Simulation summary

* the gas-phase ligand exchange NiCl2 + Si2H6 → NiHCl + SiH3SiH2Cl: transition-state theory with Eckart tunneling on r2SCAN-D4//ωB97X-D3(BJ) (remark: not checked against measurements) log10 of the rate constant in cm³ molecule⁻¹ s⁻¹ (100 °C, high-pressure limit) -18.1, log10 of the rate constant in cm³ molecule⁻¹ s⁻¹ (200 °C, high-pressure limit) -16.5, log10 of the rate constant in cm³ molecule⁻¹ s⁻¹ (300 °C, high-pressure limit) -15.9, log10 of the rate constant in cm³ molecule⁻¹ s⁻¹ (400 °C, high-pressure limit) -15.6
* the gas-phase oxidative addition Ru(dmbd)(CO)2 + CH3CH2I → Ru(C2H5)(dmbd)I(CO)2, dmbd: 2,3-dimethylbutadiene: transition-state theory with Eckart tunneling on r2SCAN-D4//ωB97X-D3(BJ) (remark: the same calculation in ωB97M-V missed its lab check on rates; may be far slower at low pressure; backside and radical paths weren't searched) log10 of the rate constant in cm³ molecule⁻¹ s⁻¹ (100 °C, high-pressure limit) -22.3, log10 of the rate constant in cm³ molecule⁻¹ s⁻¹ (200 °C, high-pressure limit) -21.0, log10 of the rate constant in cm³ molecule⁻¹ s⁻¹ (300 °C, high-pressure limit) -20.1, log10 of the rate constant in cm³ molecule⁻¹ s⁻¹ (400 °C, high-pressure limit) -19.4
* the gas-phase oxidative addition Rh(CH2CHCH2)(CO) + Si2H6 → Rh(CH2CHCH2)(SiH3)2(CO): transition-state theory with Eckart tunneling on PW6B95-D3(BJ)//ωB97X-D3(BJ) (remark: the same calculation in ωB97M-V missed its lab check on rates; in ωB97M-V at 300 °C it's limited by collisions, so only an upper bound; overstated, as the saddle lies below the reactants; may be far slower at low pressure) log10 of the rate constant in cm³ molecule⁻¹ s⁻¹ (100 °C, high-pressure limit) -9.5, log10 of the rate constant in cm³ molecule⁻¹ s⁻¹ (200 °C, high-pressure limit) -9.4, log10 of the rate constant in cm³ molecule⁻¹ s⁻¹ (300 °C, high-pressure limit) -9.4, log10 of the rate constant in cm³ molecule⁻¹ s⁻¹ (400 °C, high-pressure limit) -9.4
* the gas-phase abstraction AlH(CH3)2 + H → Al(CH3)2 + H2: transition-state theory with Eckart tunneling on PW6B95-D3(BJ)//ωB97X-D3(BJ) (remark: in ωB97M-V at 300 °C it's limited by collisions, so only an upper bound; overstated, as the saddle lies below the reactants) log10 of the rate constant in cm³ molecule⁻¹ s⁻¹ (100 °C, high-pressure limit) -8.7, log10 of the rate constant in cm³ molecule⁻¹ s⁻¹ (200 °C, high-pressure limit) -8.6, log10 of the rate constant in cm³ molecule⁻¹ s⁻¹ (300 °C, high-pressure limit) -8.6, log10 of the rate constant in cm³ molecule⁻¹ s⁻¹ (400 °C, high-pressure limit) -8.7
* the gas-phase protolysis MoO2Br2 + HI → MoO2BrI + HBr: transition-state theory with Eckart tunneling on CCSD(T)//ωB97X-D3(BJ) (remark: the same calculation in ωB97M-V missed its lab check on rates; its basis overbinds saddles with such heavy atoms, so the barrier is probably too low) log10 of the rate constant in cm³ molecule⁻¹ s⁻¹ (100 °C, high-pressure limit) -20.7, log10 of the rate constant in cm³ molecule⁻¹ s⁻¹ (200 °C, high-pressure limit) -19.2, log10 of the rate constant in cm³ molecule⁻¹ s⁻¹ (300 °C, high-pressure limit) -18.1, log10 of the rate constant in cm³ molecule⁻¹ s⁻¹ (400 °C, high-pressure limit) -17.3
* gas-phase reaction NH3 + SiCl(OSiH3)3 → HCl + Si(NH2)(OSiH3)3, second reactant: a molecular model of a chloride; surface modeled: silica: transition-state theory with Eckart tunneling on r2SCAN-D4//ωB97X-D3(BJ) (remark: not checked against measurements) log10 of the rate constant in cm³ molecule⁻¹ s⁻¹ (100 °C, high-pressure limit) -20.6, log10 of the rate constant in cm³ molecule⁻¹ s⁻¹ (200 °C, high-pressure limit) -19.4, log10 of the rate constant in cm³ molecule⁻¹ s⁻¹ (300 °C, high-pressure limit) -18.5, log10 of the rate constant in cm³ molecule⁻¹ s⁻¹ (400 °C, high-pressure limit) -17.9
* TiCl$_3$ + HCl abstraction channel of the gas-phase H + TiCl$_4$ reaction: transition-state theory with Eckart tunneling on r2SCAN-D4//ωB97X-D3(BJ) (remark: not checked against measurements) log10 of the rate constant in cm³ molecule⁻¹ s⁻¹ (100 °C, high-pressure limit) -10.3, log10 of the rate constant in cm³ molecule⁻¹ s⁻¹ (200 °C, high-pressure limit) -10.1, log10 of the rate constant in cm³ molecule⁻¹ s⁻¹ (300 °C, high-pressure limit) -10.0, log10 of the rate constant in cm³ molecule⁻¹ s⁻¹ (400 °C, high-pressure limit) -9.9
* gas-phase abstraction Ru(EtCp)(dmpd) + CH3 → Ru(cyclo[C(CHCH3)CHCHCHCH])(dmpd) + CH4, dmpd: 2,4-dimethylpentadienyl: transition-state theory with Eckart tunneling on ωB97M-V//ωB97X-D3(BJ) (remark: not checked against measurements) log10 of the rate constant in cm³ molecule⁻¹ s⁻¹ (100 °C, high-pressure limit) -18.3, log10 of the rate constant in cm³ molecule⁻¹ s⁻¹ (200 °C, high-pressure limit) -17.4, log10 of the rate constant in cm³ molecule⁻¹ s⁻¹ (300 °C, high-pressure limit) -16.7, log10 of the rate constant in cm³ molecule⁻¹ s⁻¹ (400 °C, high-pressure limit) -16.2
* the gas-phase protolysis Al(CH3)3 + CH3CH(CH3)OH → Al(CH3CH(CH3)O)(CH3)2 + CH4: transition-state theory with Eckart tunneling on ωB97M-V//ωB97X-D3(BJ) (remark: this method missed its lab check on rates; overstated, as the saddle lies below the reactants) log10 of the rate constant in cm³ molecule⁻¹ s⁻¹ (100 °C, high-pressure limit) -12.4, log10 of the rate constant in cm³ molecule⁻¹ s⁻¹ (200 °C, high-pressure limit) -12.9, log10 of the rate constant in cm³ molecule⁻¹ s⁻¹ (300 °C, high-pressure limit) -13.3, log10 of the rate constant in cm³ molecule⁻¹ s⁻¹ (400 °C, high-pressure limit) -13.5
* gas-phase formation of GeHCl$_3$ and BH$_2$Cl from GeCl$_4$ and BH$_3$ via ligand exchange: transition-state theory with Eckart tunneling on r2SCAN-D4//ωB97X-D3(BJ) (remark: not checked against measurements) log10 of the rate constant in cm³ molecule⁻¹ s⁻¹ (100 °C, high-pressure limit) -17.3, log10 of the rate constant in cm³ molecule⁻¹ s⁻¹ (200 °C, high-pressure limit) -16.4, log10 of the rate constant in cm³ molecule⁻¹ s⁻¹ (300 °C, high-pressure limit) -15.7, log10 of the rate constant in cm³ molecule⁻¹ s⁻¹ (400 °C, high-pressure limit) -15.2
* gas-phase formation of MoH(O)$_2$F and AlH$_2$F from MoO$_2$F$_2$ and AlH$_3$ via ligand exchange: transition-state theory with Eckart tunneling on PBE0-D3(BJ)//ωB97X-D3(BJ) (remark: not checked against measurements; in ωB97M-V at 300 °C it's limited by collisions, so only an upper bound; overstated, as the saddle lies below the reactants; the pair may be trapped as a complex; a second search found a slower path, over a saddle) log10 of the rate constant in cm³ molecule⁻¹ s⁻¹ (100 °C, high-pressure limit) -9.4, log10 of the rate constant in cm³ molecule⁻¹ s⁻¹ (200 °C, high-pressure limit) -9.3, log10 of the rate constant in cm³ molecule⁻¹ s⁻¹ (300 °C, high-pressure limit) -9.3, log10 of the rate constant in cm³ molecule⁻¹ s⁻¹ (400 °C, high-pressure limit) -9.2
* gas-phase reaction HfCpCl3 + HOSiH2OSiH2OH → Hf(OSiH2OSiH2OH)CpCl2 + HCl, second reactant: a molecular model of a pair of neighbouring silanols; surface modeled: silica: transition-state theory with Eckart tunneling on ωB97M-V//ωB97X-D3(BJ) (remark: not checked against measurements; a proton relay through the neighboring OH wasn't searched, and can be far lower; another of the model's groups binds in the highest saddle, which may lie too low; overstated, as the saddle lies below the reactants) log10 of the rate constant in cm³ molecule⁻¹ s⁻¹ (100 °C, high-pressure limit) -13.1, log10 of the rate constant in cm³ molecule⁻¹ s⁻¹ (200 °C, high-pressure limit) -14.1, log10 of the rate constant in cm³ molecule⁻¹ s⁻¹ (300 °C, high-pressure limit) -14.7, log10 of the rate constant in cm³ molecule⁻¹ s⁻¹ (400 °C, high-pressure limit) -15.1
* gas-phase formation of RuO(CH$_3$)F$_3$ and Al(CH$_3$)$_2$F from RuOF$_4$ and Al(CH$_3$)$_3$ via ligand exchange: transition-state theory with Eckart tunneling on r2SCAN-D4//ωB97X-D3(BJ) (ωB97X-V for some structures) (remark: not checked against measurements; overstated, as the saddle lies below the reactants) log10 of the rate constant in cm³ molecule⁻¹ s⁻¹ (100 °C, high-pressure limit) -9.5, log10 of the rate constant in cm³ molecule⁻¹ s⁻¹ (200 °C, high-pressure limit) -9.8, log10 of the rate constant in cm³ molecule⁻¹ s⁻¹ (300 °C, high-pressure limit) -10.4, log10 of the rate constant in cm³ molecule⁻¹ s⁻¹ (400 °C, high-pressure limit) -10.9
* protonolysis reaction GeH$_4$(g) + HI(g) → GeH$_3$I(g) + H$_2$(g): transition-state theory with Eckart tunneling on ωB97M-V//ωB97X-D3(BJ) (remark: this method missed its lab check on rates) log10 of the rate constant in cm³ molecule⁻¹ s⁻¹ (100 °C, high-pressure limit) -35.3, log10 of the rate constant in cm³ molecule⁻¹ s⁻¹ (200 °C, high-pressure limit) -30.3, log10 of the rate constant in cm³ molecule⁻¹ s⁻¹ (300 °C, high-pressure limit) -27.0, log10 of the rate constant in cm³ molecule⁻¹ s⁻¹ (400 °C, high-pressure limit) -24.6
* gas-phase reaction HfCpCl3 + cyclo[OSiH2OSiH2] → Hf(OSiH2OSiH2(cyclo[CHCHCHCHCH]))Cl3, second reactant: a molecular model of a siloxane ring of two Si; surface modeled: silica: transition-state theory with Eckart tunneling on r2SCAN-D4//ωB97X-D3(BJ) (remark: not checked against measurements) log10 of the rate constant in cm³ molecule⁻¹ s⁻¹ (100 °C, high-pressure limit) -23.8, log10 of the rate constant in cm³ molecule⁻¹ s⁻¹ (200 °C, high-pressure limit) -22.0, log10 of the rate constant in cm³ molecule⁻¹ s⁻¹ (300 °C, high-pressure limit) -20.8, log10 of the rate constant in cm³ molecule⁻¹ s⁻¹ (400 °C, high-pressure limit) -20.0
* the gas-phase reaction MoCl5 + cyclo[NHSiH2NHSiH2] → Mo(NHSiH2NHSiH2Cl)Cl4, second reactant: a molecular model of a silazane ring of two Si; surface modeled: silicon nitride: transition-state theory with Eckart tunneling on PBE0-D3(BJ)//ωB97X-D3(BJ) (remark: not checked against measurements; a structure keeps a stray imaginary mode; overstated, as the saddle lies below the reactants) log10 of the rate constant in cm³ molecule⁻¹ s⁻¹ (100 °C, high-pressure limit) -9.6, log10 of the rate constant in cm³ molecule⁻¹ s⁻¹ (200 °C, high-pressure limit) -10.2, log10 of the rate constant in cm³ molecule⁻¹ s⁻¹ (300 °C, high-pressure limit) -11.1, log10 of the rate constant in cm³ molecule⁻¹ s⁻¹ (400 °C, high-pressure limit) -11.8
* vapor-phase conversion of MoCl₅ to Mo(CH₃N(CH₃)NH)Cl₄ by protonolysis with (CH₃)₂NNH₂ (byproduct HCl): transition-state theory with Eckart tunneling on PBE0-D3(BJ)//ωB97X-D3(BJ) (remark: the same calculation in ωB97M-V missed its lab check on rates; overstated, as the saddle lies below the reactants) log10 of the rate constant in cm³ molecule⁻¹ s⁻¹ (100 °C, high-pressure limit) -9.8, log10 of the rate constant in cm³ molecule⁻¹ s⁻¹ (200 °C, high-pressure limit) -10.9, log10 of the rate constant in cm³ molecule⁻¹ s⁻¹ (300 °C, high-pressure limit) -11.7, log10 of the rate constant in cm³ molecule⁻¹ s⁻¹ (400 °C, high-pressure limit) -12.3
* silylation channel of the gas-phase ZrCl$_4$ + SiH$_2$Cl$_2$ reaction leading to Zr(SiHCl$_2$)Cl$_3$ + HCl: transition-state theory with Eckart tunneling on PBE0-D3(BJ)//ωB97X-D3(BJ) (remark: not checked against measurements) log10 of the rate constant in cm³ molecule⁻¹ s⁻¹ (100 °C, high-pressure limit) -38.6, log10 of the rate constant in cm³ molecule⁻¹ s⁻¹ (200 °C, high-pressure limit) -33.4, log10 of the rate constant in cm³ molecule⁻¹ s⁻¹ (300 °C, high-pressure limit) -30.0, log10 of the rate constant in cm³ molecule⁻¹ s⁻¹ (400 °C, high-pressure limit) -27.6
* silylation channel of the gas-phase MoO$_2$F$_2$ + SiH$_4$ reaction leading to MoO$_2$(SiH$_3$)F + HF: transition-state theory with Eckart tunneling on PBE0-D3(BJ)//ωB97X-D3(BJ) (remark: not checked against measurements) log10 of the rate constant in cm³ molecule⁻¹ s⁻¹ (100 °C, high-pressure limit) -33.8, log10 of the rate constant in cm³ molecule⁻¹ s⁻¹ (200 °C, high-pressure limit) -29.3, log10 of the rate constant in cm³ molecule⁻¹ s⁻¹ (300 °C, high-pressure limit) -26.3, log10 of the rate constant in cm³ molecule⁻¹ s⁻¹ (400 °C, high-pressure limit) -24.2
* the gas-phase oxidative addition Rh(C2H4)2(acac) + H2O → RhH(C2H4)2(acac)(OH), acac: acetylacetonate: transition-state theory with Eckart tunneling on ωB97M-V//ωB97X-D3(BJ) (remark: this method missed its lab check on rates; may be far slower at low pressure) log10 of the rate constant in cm³ molecule⁻¹ s⁻¹ (100 °C, high-pressure limit) -35.5, log10 of the rate constant in cm³ molecule⁻¹ s⁻¹ (200 °C, high-pressure limit) -30.9, log10 of the rate constant in cm³ molecule⁻¹ s⁻¹ (300 °C, high-pressure limit) -27.8, log10 of the rate constant in cm³ molecule⁻¹ s⁻¹ (400 °C, high-pressure limit) -25.6
* gas-phase oxidative addition Ir(acac)(cod) + HI → IrH(acac)(cod)I, acac: acetylacetonate, cod: 1,5-cyclooctadiene: transition-state theory with Eckart tunneling on r2SCAN-D4//ωB97X-D3(BJ) (remark: the same calculation in ωB97M-V missed its lab check on rates; overstated, as the saddle lies below the reactants; may be far slower at low pressure) log10 of the rate constant in cm³ molecule⁻¹ s⁻¹ (100 °C, high-pressure limit) -9.9, log10 of the rate constant in cm³ molecule⁻¹ s⁻¹ (200 °C, high-pressure limit) -10.7, log10 of the rate constant in cm³ molecule⁻¹ s⁻¹ (300 °C, high-pressure limit) -11.3, log10 of the rate constant in cm³ molecule⁻¹ s⁻¹ (400 °C, high-pressure limit) -11.7
* protonolysis reaction TiF$_4$(g) + H$_2$O$_2$(g) → Ti(OOH)F$_3$(g) + HF(g): transition-state theory with Eckart tunneling on ωB97M-V//ωB97X-D3(BJ) (remark: this method missed its lab check on rates) log10 of the rate constant in cm³ molecule⁻¹ s⁻¹ (100 °C, high-pressure limit) -18.1, log10 of the rate constant in cm³ molecule⁻¹ s⁻¹ (200 °C, high-pressure limit) -17.2, log10 of the rate constant in cm³ molecule⁻¹ s⁻¹ (300 °C, high-pressure limit) -16.6, log10 of the rate constant in cm³ molecule⁻¹ s⁻¹ (400 °C, high-pressure limit) -16.2
* gas-phase abstraction pathway from HfI$_4$ + CH$_3$ to HfI$_3$ + CH$_3$I: transition-state theory with Eckart tunneling on r2SCAN-D4//ωB97X-D3(BJ) (remark: not checked against measurements; in ωB97M-V at 300 °C it's limited by the products' separation, so only an upper bound; part of the path wasn't followed, so the barrier may be higher; strong spin-orbit coupling is left out) log10 of the rate constant in cm³ molecule⁻¹ s⁻¹ (100 °C, high-pressure limit) -25.9, log10 of the rate constant in cm³ molecule⁻¹ s⁻¹ (200 °C, high-pressure limit) -22.1, log10 of the rate constant in cm³ molecule⁻¹ s⁻¹ (300 °C, high-pressure limit) -19.6, log10 of the rate constant in cm³ molecule⁻¹ s⁻¹ (400 °C, high-pressure limit) -17.8
* the gas-phase ligand exchange SiHCl3 + BH3 → SiH2Cl2 + BH2Cl: transition-state theory with Eckart tunneling on PW6B95-D3(BJ)//ωB97X-D3(BJ) (remark: not checked against measurements) log10 of the rate constant in cm³ molecule⁻¹ s⁻¹ (100 °C, high-pressure limit) -18.9, log10 of the rate constant in cm³ molecule⁻¹ s⁻¹ (200 °C, high-pressure limit) -17.7, log10 of the rate constant in cm³ molecule⁻¹ s⁻¹ (300 °C, high-pressure limit) -16.9, log10 of the rate constant in cm³ molecule⁻¹ s⁻¹ (400 °C, high-pressure limit) -16.3